DFT results

With HSE06, we obtain for TlCl3 (P-62c, #190) a calculated Eg of 2.57 eV.